methylated amorphous SiO2 with 2.8 × 10¹⁴ Si-CH3/cm² and 1.4 × 10¹⁴ OH/cm² (SiOCH model), trichloro(cyclopentadienyl)hafnium adsorbed, 1.45 nm² surface unit cell, gas-phase pressure of 10 Pa | transition-state theory on r2SCAN+rVV10 (remark: not checked against measurements; one patch of a glass that a learned potential made; the slab may have a lower form) | log10 of the fractional coverage of physisorbed or chemisorbed intact molecules in equilibrium with the gas at 250 °C, not counting reactions -8.0
clean (100)-oriented TiN surface, MoO2Cl2 adsorbed on a full inhibitor layer of 1-hexyne (bound by BuCCH → C6H9* + ½ H2; 5.6 per nm²), 1.78 nm² surface unit cell, gas-phase pressure of 10 Pa | transition-state theory on optB88-vdW//r2SCAN+rVV10 (remark: not checked against measurements; with estimated vibrations) | log10 of the fractional coverage of physisorbed or chemisorbed intact molecules in equilibrium with the gas at 400 °C, not counting reactions -8.8
amorphous Si3N4 with 4.3 NH2 and 4.3 NH per 100 Å² of surface, dicarbonyl(cyclopentadienyl)(ethyl)ruthenium adsorbed on a full inhibitor layer of acetic acid (bound by AcOH + NH2* → C2H3O2* + NH3; 4.3 per nm²), 1.16 nm² surface unit cell, gas-phase pressure of 10 Pa | transition-state theory on optB88-vdW//r2SCAN+rVV10 (remark: not checked against measurements; one patch of a glass that a learned potential made; the slab has a lower form; with estimated vibrations) | log10 of the fractional coverage of physisorbed or chemisorbed intact molecules in equilibrium with the gas at 250 °C, not counting reactions -4.9
amorphous HfO2 with 6.7 OH per nm², MoO2Br2 adsorbed, 1.19 nm² cell, gas at 10 Pa | transition-state theory on ωB97M-V//r2SCAN+rVV10 (remark: not checked against measurements; one patch of a glass that a learned potential made) | log10 of the fractional coverage of physisorbed or chemisorbed intact molecules in equilibrium with the gas at 250 °C, not counting reactions 0.0